* KLiMgO2 (C2/m), neutral Mg monovacancy, supercell of 30 atoms: TASK M_tot per cell 2 μ_B, highest spin magnetic moment among all atomic sites 0.577 μ_B
* Ta2NbW3Mo6 (Immm): GGA-PBEsol softest optical mode frequency at q = 0 (negative if unstable) 121.2 cm^-1
* ScNiCu (I4mm): r²SCAN mean atomic volume 14.3 Å^3/atom
* Mn2FeCo5B4 (Cm), neutral Mn antisite on the Co site (site 4 of 5), 36-atom cell, chemical potentials of the pure elements: HSE (remark: doubtful: it includes the strain energy of another functional's geometry) defect formation enthalpy ΔHf 1.66 eV